Calculated properties

Compound; Space group; Theory; Temperature coefficient of resistivity at 300 K [% per K]; Resistivity ρ at T = 77 K [uOhm cm]; 300 K resistivity of a 8 nm line along the most conductive of the three axes [uOhm cm]; 300 K current-weighted mean free path of conduction electrons [nm]; Drude relaxation time at 300 K [fs]; Wiedemann–Franz electronic thermal conductivity at 300 K [W/m·K]
CuLa2Sb4; P-4m2; PBEsol + SOC; 0.35; 5.0; 35; 8.2; 11; 29
BLaPt2; P6_222; r²SCAN; 0.36; 9.7; 56; 6.3; 14; 15
Cu4KS3; P4/mmm; r²SCAN; 0.35; 15; 81; 4.0; 13; 9.4
full-Heusler HfNi2Sn; -; PBEsol + SOC; 0.34; 8.2; 53; 3.8; 7.4; 19
CuGaPt6; Fm-3m; PBEsol + SOC; 0.35; 7.6; 51; 2.9; 7.5; 19
C14 YMg2; P63/mmc; r²SCAN; 0.35; 7.2; 55; 4.4; 11; 18
NiPZr4; P4/mcc; r²SCAN; 0.36; 14; 81; 2.4; 7.2; 8.2
As6Mg4Rh7; Im-3m; r²SCAN; 0.36; 9.2; 87; 4.9; 12; 12